Simulation summary

A neutral aluminum-site vacancy (V_Al) (site 2 of 2) in montebrasite (AlHLiO₅P) (supercell size: 36 atoms) was studied in DFT-LDA, where its total spin moment ms of the cell equals 3 Bohr magnetons.
Within r2SCAN meta-GGA, As₅Ca₂Ir₈La₂P₃ [Imm2, No. 44] is found to have an E_f of -0.82 eV/atom.
Within DFT (PBEsol), InNO₂ [P3₁21, No. 152] is found to have a cell volume per atom of 14.8 Å3/atom.
the AsCuSSi (112̄0) surface [R3m, No. 160] (9.4-Å-thick slab) was studied in HISS (remark: doubtful: it includes the strain energy of another functional's geometry), where its surface energy σ equals 0.71 J/m2.
Within r2SCAN+SOC, Ni₃Sb [Pm3̄n, No. 223] is found to have a density of states within about 0.4 eV of the Fermi energy of 1.093 states/eV per atom.
A (110) film of FeNi (slab thickness ca. 9 Å, Miller indices {100} in the underlying cubic lattice, Co substitution at the outermost Fe positions) was studied in DFT (PBEsol), where its mean nearest-neighbor separation equals 2.411 Å, its vertical height h between the lowest and highest atoms equals 6.812 Å and its distance from a substituted site to the nearest host atom in the film equals 2.385 Å.
The (101) surface of BaMg2Bi2 [I4/mmm] (13.2 Å film) was studied in HISS, where its ionization energy equals 4.78 eV.
A neutral nitrogen self-interstitial (Nᵢ) in N₅Nb₂Ta₂V [P6̄m2, No. 187] (40 atoms per supercell, pure elements as reference) was studied in SOGGA (remark: doubtful: it includes the strain energy of another functional's geometry), where its defect formation energy equals 3.36 eV.